Simulation summary

OSeZr (space group P213); r2SCAN meta-GGA (remark: signs depend on the cell's orientation); electronic EO coefficient r41^el: -2.20 pm/V